First-principles data

Within r²SCAN+rVV10, ErTl7 (#225) (remark: 4f moments left out) is found to have a magnetization M of 0.0 μ_B/atom.

Al4Li3Ni2 (#164) was studied in r2SCAN meta-GGA, where its magnetization M equals 0.0 μ_B/atom.

Within r²SCAN+rVV10, hcp Re (#194) is found to have a magnetization M of 0.0 μ_B/atom.

Within r²SCAN+rVV10, Zr2Co2In (P4/mbm) is found to have a magnetization M of 0.0 μ_B/atom.

Within r2SCAN meta-GGA, Ba4Ir2O9 (#189) (remark: the magnetic order is undecided) is found to have a magnetization M of 0.0 μ_B/atom.

Within r2SCAN meta-GGA, Au2O4SiZn (#7) is found to have a magnetization M of 0.0 μ_B/atom.

La2N2S (C2/c) was studied in r2SCAN meta-GGA, where its magnetization M equals 0.0 μ_B/atom.

Cu2MgSe3SiTe (#8) was studied in r2SCAN meta-GGA, where its magnetization M equals 0.0 μ_B/atom.

Within r²SCAN+rVV10, Cl48Cs8K8Pb15Pd (#1) (remark: the magnetic order is undecided) is found to have a magnetization M of 0.0 μ_B/atom.

AuZn16Zr2 (#160) was studied in r2SCAN meta-GGA, where its magnetization M equals 0.0 μ_B/atom.

Within r2SCAN meta-GGA, Al5Ti3 (#123) (remark: the magnetic order is undecided) is found to have a magnetization M of 0.0 μ_B/atom.

GaMg6Sn2 (#71) was studied in OFR2, where its magnetization M equals 0.0 μ_B/atom.

Within r²SCAN+U, O4PtV (#109) is found to have a magnetization M of 0.0 μ_B/atom.

Within r²SCAN+rVV10, Br8Na2Pb3 (#166) is found to have a magnetization M of 0.0 μ_B/atom.

Within r2SCAN meta-GGA, Nb12Sn3Ti (#47) is found to have a magnetization M of 0.0 μ_B/atom.

Ga7In8NiSb16 (#42) was studied in r²SCAN+rVV10, where its magnetization M equals 0.0 μ_B/atom.